First-principles data

Task: estimate the GGA-PBE result for Ru2Ir2Cu3Al7 [No. 99] ((100)-plane biaxial strain: +2.4%).
Answer: length of lattice vector c 21.25 Å, ρ 8.235 g/cm³, average nearest-neighbour interatomic distance 2.597 Å, minimum first-shell distance around Ir 2.583 Å, largest Ir–ligand distance in the first coordination shell 3.092 Å and out-of-plane strain ε⊥ for the (100) orientation -1.784 %

Q: What does GGA-PBEsol give for tetragonal PbTiO3 [P4mm] (+1.5% biaxial strain in the (100) plane)?
A: The length of lattice vector c is 4.273 Å, the ρ is 7.814 g/cm³, the average nearest-neighbour interatomic distance is 1.993 Å, the minimum first-shell distance around Ti is 1.763 Å and the largest Ti–ligand distance in the first coordination shell is 2.000 Å.
Measurements on unstrained PbTiO3 (P4mm) find a density of 7.72 g/cm³ (ceramic). Measurements on unstrained PbTiO3 (tetragonal perovskite type, P4mm) find a = 3.896, c = 4.136 Å.

Q: What does GGA-PBEsol give for 4H-SiC ((10-10)-plane biaxial strain: -1%)?
A: The length of lattice vector c is 9.993 Å, the ρ is 3.257 g/cm³, the average nearest-neighbour interatomic distance is 1.877 Å, the minimum first-shell distance around Si is 1.876 Å, the largest Si–ligand distance in the first coordination shell is 1.885 Å and the out-of-plane strain ε⊥ for the (10-10) orientation is 0.367 %.
As measured, unstrained SiC (4H, P63mc) has a = 3.073, c = 10.053 Å (300 K, X-ray diffraction) and a density of 3.2 g/cm³.

Task: estimate the GGA-PBEsol result for Fe2Co3Pt3 [No. 99] (uniaxial strain ∥ [100]: -1%).
Answer: length of lattice vector c 7.210 Å, ρ 14.50 g/cm³, average nearest-neighbour interatomic distance 2.507 Å, minimum first-shell distance around Fe 2.443 Å, largest Fe–ligand distance in the first coordination shell 2.796 Å and mean strain normal to the load axis 0.390 %

Task: estimate the PBE+D3(BJ) result for Sn5S2Se8 [No. 164] (remark: doubtful).
Answer: length of lattice vector c 29.79 Å

Task: estimate the GGA-PBE result for BaCdSb2 [No. 139] (remark: doubtful).
Answer: length of lattice vector c 24.69 Å
Measurements on it find a = 4.558, c = 24.16 Å (SrZnBi2 type, single crystal, X-ray diffraction).

Task: estimate the GGA-PBE result for LaYO3 [P3m1] (+0.75% biaxial strain in the (10-10) plane).
Answer: length of lattice vector c 6.093 Å, ρ 5.987 g/cm³, average nearest-neighbour interatomic distance 2.331 Å, minimum first-shell distance around La 2.347 Å, largest La–ligand distance in the first coordination shell 2.634 Å and out-of-plane strain ε⊥ for the (10-10) orientation -0.979 %

Q: What does GGA-PBE give for beta-Si3N4 (uniaxial strain ∥ [1-100]: -2%)?
A: The length of lattice vector c is 2.934 Å, the ρ is 3.159 g/cm³, the average nearest-neighbour interatomic distance is 1.737 Å, the minimum first-shell distance around N is 1.731 Å, the largest N–ligand distance in the first coordination shell is 1.749 Å and the mean strain normal to the load axis is 0.549 %.
In experiments on unstrained Si3N4 (β, P63/m), a = 7.595, c = 2.902 Å (X-ray diffraction) and the density is 3.1 g/cm³ (ceramic, hot-pressed).

Q: What does rev-vdW-DF2 give for AlBP2 [No. 189] (remark: doubtful)?
A: The length of lattice vector c is 6.563 Å.

Task: estimate the GGA-PBEsol result for MnTe [P63/mmc] (+1% biaxial strain in the (0001) plane) (remark: doubtful).
Answer: length of lattice vector c 6.139 Å and largest Mn–ligand distance in the first coordination shell 3.070 Å
When unstrained MnTe (NiAs type, P63/mmc) is measured, a = 4.12, c = 6.69 Å.

Task: estimate the GGA-PBEsol result for AuAg2Sn3 [Fmm2] (-3% uniaxial strain along [100]) (remark: doubtful).
Answer: length of lattice vector c 9.657 Å

Task: estimate the GGA-PBE result for Ti3Ta3Al2C4 [No. 156] ((10-10)-plane biaxial strain: +0.5%).
Answer: length of lattice vector c 18.88 Å, ρ 8.330 g/cm³, average nearest-neighbour interatomic distance 2.270 Å, minimum first-shell distance around C 2.085 Å, largest C–ligand distance in the first coordination shell 2.225 Å and out-of-plane strain ε⊥ for the (10-10) orientation -0.279 %